First-principles data

## PmPbRbCl6 [P-31c]
r2SCAN+rVV10 results
splitting of the top two valence bands: 0.00 eV

## Cs2LaTbS4 [P2/m]
r2SCAN+rVV10 results
splitting of the top two valence bands: 0.00 eV

## GaZn3YBaO7 [P63mc]
r2SCAN meta-GGA results
splitting of the top two valence bands: 0.00 eV

## PdBaTe [P63/mmc]
r2SCAN+rVV10 results
splitting of the top two valence bands: 0.00 eV

## Bi2SrO4 [R-3m]
r2SCAN+rVV10 results
splitting of the top two valence bands: 0.00 eV

## Li2Pb3HfS6 [C2/m]
r2SCAN meta-GGA results
splitting of the top two valence bands: 0.99 eV

## TlZrS2Cl [P21/m]
r2SCAN+rVV10 results
splitting of the top two valence bands: 0.41 eV

## Mg2AuGaSe4 [I-42m]
r2SCAN+rVV10 results
splitting of the top two valence bands: 0.01 eV